First-principles data

r²SCAN gives amorphous Al0.61Mg0.23B0.16O0.59N0.53 (remark: a learned potential made the glass) a static dielectric constant of 8.91.
r²SCAN gives amorphous Ga2O3–In2O3–ZnO–SnO2 (20.8 mol% Ga2O3, 18.1 mol% In2O3, 34.7 mol% ZnO, 26.4 mol% SnO2) (remark: a learned potential made the glass) a static dielectric constant of 14.1.